Simulation summary

elementary step *Al(CH3)2 + *RhCl(CO)2 → *Al(CH3)2Cl + *Rh(CO)2 on the Rh(111) surface / rev-vdW-DF2 / Rh-Cl bond length in the transition state (breaking bond) 2.75 angstrom / Al···Cl distance in the TS geometry (bond making) 2.62 angstrom / absolute value of the transition-state imaginary frequency, frozen slab 72 cm^-1 / Q_ads^TS (Bader, net) 0.51 e / zero-point energy correction to the forward activation energy -0.01 eV